First-principles data

Compound, Symmetry, System, Method, Remark, Result
Ni3Pd2Pt3Si4, No. 6, -, optB86b-vdW, doubtful: it includes the strain energy of another functional's geometry, ΔHf -0.58 eV per atom
(001)-oriented FeB-type SiTi surface, -, 10.0 Å film, PBEsol, -, density of states within about 0.2 eV of the Fermi energy 0.868 states/eV per atom